GaAlSe3 (space group C2/m) was studied in PBEsol+D3(BJ), where its computed band gap equals 0.23 eV. Within GGA-PBE, CaZrCd4Sb4 (space group P2/m) is found to have a computed band gap of 0.00 eV. Within GGA-PBEsol, SnSi3C2Ge2 (space group Pmm2) (+0.75% uniaxial strain along [010]) is found to have a computed band gap of 0.00 eV. Within GGA-PBE, ordered Cd0.5Zn0.5S (space group P3m1) ((0001) in-plane biaxial strain of +4.5%) is found to have a computed band gap of 1.19 eV.